Calculated properties

Calculations on V₃Ag [Pm3̄m] (at 7.5 GPa) with r2SCAN yield a volume of 13.8 A^3/atom.
Calculations on Sc₃Ni [Cmcm] with PBEsol yield a volume of 19.9 A^3/atom.